HSE06 (partly with r2SCAN force constants) + T-matrix and Boltzmann transport run on c-BN, antimony replacing boron, defect charge +1, spin moment 1 μB, 1×10²⁰ defects per cm³, phonon-electron scattering not included (remark: the same calculation in r2SCAN missed its lab check on dopants that give free carriers; the defect's scattering is probably a little low; leaves out scattering by the defect's spin or reorientation; from a small supercell, whose images affect the defect strongly) finished: lattice thermal conductivity at 300 K with defect scattering from force-constant changes only = 406 W/mK
HSE06 on r2SCAN geometries run on low-density amorphous InGaZnO4 (5.24 g/cm³), In atom (neighbours O at 2.14, 2.15, 2.20, 2.20, 2.35 and 2.59 Å; nearest metal Ga at 3.00 Å; 5.25 Å from the defect) at an O vacancy (charge +1; the missing O was bonded to 2 Ga and 1 Zn; nearest metals Ga at 1.7 Å, Ga at 1.8 Å, Zn at 3.3 Å, Ga at 3.9 Å and In at 3.9 Å) (remark: a learned potential made the glass; this form is never the stable one in HSE06) finished: s-channel spin population in the atom's projector augmented-wave sphere = 0.001 electrons, p component of the local spin magnetization in the PAW sphere = 0.001 electrons, spin-up minus spin-down d occupation in the atom's PAW sphere = 0.001 electrons
CCSD(T)//ωB97X-D3(BJ) run on electron-attachment-induced cleavage of vapor-phase BCl(AsH3) into neutral B(AsH3) and the atomic chlorine anion (remark: not checked against measurements; the neutral has a lower form) finished: thermochemical onset at 0 K = 1.50 eV
ωB97M(2)//PBE0-D3(BJ) run on gas-phase reaction Zn(vinyl)Cl → ZnCl + vinyl (remark: not checked against measurements) finished: bond dissociation enthalpy at 298 K = 346.5 kJ mol⁻¹
r²SCAN run on beta-Ga2O3 [C2/m], C on O's site, on the 4i site with 3 Ga neighbours at a mean 1.87 Å finished: unpaired electron count at charge +4 = 0.0, unpaired electron count at charge +3 = 1, unpaired electron count at charge +2 = 0.0, unpaired electron count at charge +1 = 1, unpaired electron count at charge 0 = 0.0, unpaired electron count at charge -1 = 1
PBE0-D3(BJ)//ωB97X-D3(BJ) run on e + WF5(SH) → F + WF4(SH)+ + 2e (dissociative ionization, gas phase) (remark: not checked against measurements) finished: thermochemical onset at 0 K = 12.89 eV
LAK on r2SCAN geometries run on amorphous In-Ga-Zn oxide (In:Ga:Zn = 4:2:3), Zn atom (bonded to 4 O; 3.79 Å from the defect) at an O vacancy holding one H (charge +1; as H on metal; the missing O was bonded to 2 In and 2 Zn; nearest metals Zn at 1.8 Å, Zn at 1.9 Å, In at 2.0 Å, In at 2.6 Å and In at 3.7 Å) (remark: such values missed their lab check; a learned potential made the glass) finished: QCC C_Q for Zn-67 = 35.2 MHz
LAK on r2SCAN geometries run on a-GaZnO (Ga:Zn = 5:1), O atom (bonded to 3 Ga and 1 Zn; 4.00 Å from the defect) at interstitial H (charge +1; as a hydroxyl; nearest metals Ga at 2.5 Å, Zn at 2.6 Å, Ga at 2.8 Å, Ga at 3.4 Å and Zn at 3.5 Å) (remark: such values missed their lab check; a learned potential made the glass; includes a lasting rearrangement of the glass) finished: ¹⁷O quadrupole coupling C_Q (eQV_zz/h) = -1.70 MHz
r²SCAN run on a-InGaZnO (In:Ga:Zn = 4:1:1), In atom (bonded to 5 O at 2.06 to 2.40 Å), non-defective cell, melt-quench realization 3 (remark: such values missed their lab check, which had only other elements; a learned potential made the glass) finished: ¹¹⁵In quadrupolar coupling constant C_Q = -272 MHz, ηQ = 0.21
HSE06 ΔSCF on r2SCAN+rVV10 geometries run on α-cristobalite SiO2(101) slab with single (Q3) silanols at a coverage of 4.9 nm⁻², Cl atom (in Cl2H2HfN; bonded to Hf; one of 2 alike) of the adsorbed product of the step O-HfCl3* + NH3 → O-HfCl2(NH2)* + HCl (earlier: HfCl4 binds at O-H and loses Cl as HCl), coverage = 0.61/nm2 (remark: not checked against measurements; the product may have lower forms) finished: Cl 2p3/2 CLS vs. Hf-bonded Cl in gas-phase HfCl4 = -1.36 eV
LAK on r2SCAN geometries run on a-InGaZnO (In:Ga:Zn = 1:1:4), O atom (bonded to 4 Zn; 3.47 Å from the defect) at an O vacancy (charge 0; the missing O was bonded to 4 Zn; nearest metals Zn at 1.7 Å, Zn at 1.9 Å, Zn at 1.9 Å, Zn at 3.0 Å and In at 3.4 Å) (remark: such values missed their lab check; a learned potential made the glass; the sign means little, as η is near 1) finished: ¹⁷O quadrupole coupling C_Q (eQV_zz/h) = -2.21 MHz
r2SCAN+rVV10 run on wurtzite CdSe [P63mc], Sn on Cd's site (remark: this charge state isn't settled) finished: nearest-neighbor Sn-Se distance (charge state +2) = 2.56 Å, off-center distance of the Sn dopant, charge state +2 = 0.01 Å, nearest-neighbor Sn-Se distance (charge state +1) = 2.72 Å, off-center distance of the Sn dopant, charge state +1 = 0.02 Å
rev-vdW-DF2//r2SCAN+rVV10 run on a-Si3N4 with 4.3 NH2/nm² and 4.3 NH/nm², reaction N-H* + TiBr4 → N-TiBr3* + HBr, lateral cell area: 1.16 nm² (remark: r2SCAN+rVV10 missed its lab check on barriers; includes a surface proton's move; its edge-sharing tetrahedra may be unusually reactive; one patch of a glass that a learned potential made; the saddle may be that of another motion; the slab has a lower form) finished: ΔE‡ (from the adsorbed state) = 1.12 eV
RPBE on rescaled r2SCAN geometries run on cubic NiAl [Pm-3m, no. 221] (remark: not checked against measurements) finished: area-normalized bulk ballistic conductance G_bal/A along [011] at 300 K = 0.997 ×10¹⁵ S/m²
r²SCAN run on Ge, interstitial nickel atom, lowest formation energy configuration for each q finished: lowest eigenvalue of the elastic dipole tensor in charge state 0 (positive for lattice expansion) = 2.4 eV, intermediate principal elastic dipole component, charge 0 (sign convention: positive = expansive) = 2.4 eV, largest principal value of the elastic dipole tensor in charge state 0 (positive for lattice expansion) = 5.4 eV
LDA on rescaled PBEsol geometries run on cubic Mo [Im-3m, no. 229], [1-10] step on the (110) surface, unreconstructed, monatomic step, from vicinal (7 7 -2), terrace width 10.9 Å (remark: the same calculation in r2SCAN+rVV10 missed its lab check) finished: ledge formation energy per edge repeat unit = 847 meV, ledge energy per unit length = 192.4 meV/Å
r2SCAN+rVV10 run on wurtzite Zn0.67Mg0.33O with Al on 8.33% of the cation sites and compensating vacancies on 4.17% of the cation sites, stress-free, one quasi-random Zn26Mg16Al4O48 cell finished: effective CN of O = 3.7, d_mean(O), bond length = 1.940 Å
r²SCAN run on ZrO2 in the tetragonal P42/nmc structure with Mg replacing 3.12% of the cations, charge-balanced by vacancies on 1.56% of the O sites, in-plane cell vectors of the polar phase's (001) plane scaled by -1% biaxial strain, own orientation of lowest energy, one special quasi-random Zr31MgO63 cell (remark: not checked against measurements) finished: pseudocubic lattice parameter, shortest axis = 5.019 Å, pseudocubic lattice parameter bpc, with apc ≤ bpc ≤ cpc = 5.109 Å, max(apc, bpc, cpc) = 5.224 Å
r²SCAN run on Si at a Ni site of the [001] Σ5 (210) symmetric tilt grain boundary in C1 (CaF2-type) NiSi2, antisite on the Ni sublattice, 2.1 Å from the boundary plane, areal density 1/1.30 nm⁻² (remark: not checked against measurements; the antisite atom relaxes over 1 Å off that site) finished: energy change on moving the solute from a substitutional site in bulk NiSi2 to the segregation site = -0.92 eV
PBE0-D3(BJ)//ωB97X-D3(BJ) run on gaseous PtCl3⁺, singlet, cation of: platinum trichloride finished: singlet-to-triplet electronic energy change = 0.12 eV
ωB97M-V/C-PCM//B3LYP-D4 with no outer waters run on the aqueous equilibrium [GaF5]²⁻ + F⁻ ⇌ [GaF6]³⁻ (remark: the same calculation in ωB97M-V/SMD missed its lab check) finished: log10 K_assoc at T = 25 °C = 2.1
a mean-field microkinetic model on optB88-vdW//rev-vdW-DF2 (worse than guessing on published processes) run on thermal ALD of RhAl on Al/Rh-terminated RhAl(110) from [RhCl(PF3)2]2, then Al(CH3CH(CH2)CH3)3, doses: 10 Pa for 2 s then 100 Pa for 10 s, with 5 s purges (remark: this model missed its lab check; growth from the precursor alone may be false; saturation is unsure, as dense layers rebuild the surface; self-limited growth, with solid C favoured) finished: net Al GPC at 200 °C = 19 atoms/nm², net Rh GPC at 200 °C = 19 atoms/nm²
r2SCAN + Landauer transport run on Ni substituting for Si at the (101) twin boundary in MnP-type NiSi, 1.98 solute atoms per nm² (remark: this method missed its lab check on pure metals' clean boundaries; a lower structure may exist; may not be converged) finished: impurity-induced excess boundary resistance (resistance × area) = 1.09 fΩ m², RA = 2.76 fΩ m², mean reflection coefficient for electrons = 63.3 %, G/A (Landauer) = 0.2290 ×10¹⁵ S/m²
transition-state theory on r2SCAN+rVV10 run on clean ruthenium (0001) surface, reaction Ru(chd)(CO)3 → C9H7O3Ru* + H* (by C-H scission; Ru(chd)(CO)3 = tricarbonyl(1,3-cyclohexadiene)ruthenium) at a full inhibitor layer of trimethoxy(propyl)silane (bound by Si(nPr)(OMe)3 → SiC6H15O3* + ½ H2; 1.9 per nm²), 1.57 nm² supercell, gas pressure 10 Pa (remark: not checked against measurements; an unconfirmed saddle; the inhibitors move aside, over an unknown barrier; with estimated vibrations) finished: log10 of the prefactor of the reaction from the adsorbed state in s⁻¹ at 250 °C = 10.2, log10 of the forward rate constant from the adsorbed state (s⁻¹) at 250 °C = -2.9
r²SCAN run on lead interstitial in amorphous InGaZnO4, charge state +2, ground-state site in each structural model, averaged over models (remark: this method missed its lab check; a learned potential made the glass) finished: d_min(Pb–X), X = any neighbouring atom = 2.24 Å
ωB97M-V//r2SCAN+rVV10 run on MgF2 in its bulk form [P42/mnm], etch reaction MgF2(s) + HCOOH(g) → MgF(HCOO)(g) + HF(g) (remark: only r2SCAN+rVV10 has a lab check's verdict) finished: overall ΔE per removed atom = 3.75 eV
optB88-vdW//r2SCAN+rVV10 run on clean copper (111) surface, phenol adsorbed, lateral cell area: 0.88 nm² (remark: not checked against measurements) finished: molecular E_ads, negative for exothermic adsorption = -0.75 eV
harmonic transition-state theory on rev-vdW-DF2 run on Al(C2H5)3F* dissociation to Al(C2H5)3* + F* on the (110) face of the γ phase of TiAl, Al-terminated (remark: this method missed its lab check on barriers; the surface itself rearranges; DFT didn't follow the whole path) finished: log10 k_fwd (s⁻¹) at 200 °C = 2.2, log10 k_fwd (s⁻¹) at 300 °C = 3.9, log10 k_fwd (s⁻¹) at 400 °C = 5.0, log10(k_rev/s⁻¹) at 300 °C, per site at unit coverages = 7.5
r2SCAN+rVV10 run on Zr(NMe2)4 adsorbed on amorphous Al2O3 with 7.2 OH per nm², coverage 0.45 per nm², intact (remark: one small patch, and a learned potential made the glass; the surface is metastable, as it has a lower form; at best metastable, as a reacted form is lower in r2SCAN+rVV10) finished: Q_Bader(adsorbate), net = 0.04 e, vacuum level shift ΔE_vac due to adsorption = -0.38 eV
optB88-vdW on rev-vdW-DF2 geometries run on bare Au(111), ordered monolayer of the thiol C6HF5S (R-SH → RS* + ½ H2, R = pentafluorophenyl), 3.43 molecules per nm², 2 per cell (remark: not checked against measurements; noisy by about 0.05 eV; without the herringbone reconstruction) finished: surface work function prior to functionalisation = 5.49 eV
binary-encounter-Bethe (BEB) theory on Hartree-Fock orbitals with an ωB97M-V threshold run on gaseous La(OMe)2, name: dimethoxolanthanum (remark: not checked against measurements; Hartree-Fock's electronic state may differ from DFT's) finished: total electron impact ionisation cross-section at 8 eV = 2.42 Å², total electron impact ionisation cross-section at 10 eV = 3.38 Å², total electron impact ionisation cross-section at 12 eV = 4.17 Å², total electron impact ionisation cross-section at 15 eV = 5.58 Å², total electron impact ionisation cross-section at 20 eV = 8.07 Å², total electron impact ionisation cross-section at 30 eV = 11.5 Å²
r²SCAN run on α-BeO, interstitial chlorine atom, most stable configuration on the diffusion path (remark: a rival form or path lies close; not checked against measurements) finished: ΔV_rel (q = -1, EF = EV) = 27.8 Å^3, relaxation volume in charge state -1 with the Fermi level at the conduction band minimum = 19.9 Å^3